Simulation summary

| crystal | case | method | remark | defect segregation energy, E_seg, from the TiSi2 bulk to the boundary (negative for attraction) [eV] |
|---|---|---|---|---|
| diffusion of the pair of substitutional B and a vacancy on Si sites along the (101) twin boundary in C54 TiSi2 | with a the shortest axis and c the longest | RPBE | not checked against measurements | -1.36 |